DFT results

tungsten substituting for gallium near the interface of amorphous HfO2 on amorphous InGa3Zn2O8, a-InGa3Zn2O8 side of interface 1, d = 4.0 Å; TASK (remark: one site in one model; shallow levels aren't counted; includes a wider rearrangement of the stack); stable charge with the Fermi level at the VBM of amorphous InGa3Zn2O8 3 e; stable charge with the Fermi level at the CBM of amorphous InGa3Zn2O8 2 e
an O vacancy with added H near the interface of amorphous Al2O3 on amorphous InGa3Zn2O8, 4.9 Å into the amorphous InGa3Zn2O8 from interface 1; HISS (remark: one site in one model; shallow levels aren't counted; the passivant doesn't stay bonded at the defect; includes a wider rearrangement of the stack; its depth differs with its charge); stable charge with the Fermi level at the VBM of amorphous InGa3Zn2O8 3 e; stable charge with the Fermi level at the CBM of amorphous InGa3Zn2O8 1 e